Calculated properties

Calculations on AgCu (Cmmm) with HSE06 yield a near-Fermi-level density of states (DOS, window half-width ≈ 0.2 eV) of 0.217 states/eV per atom.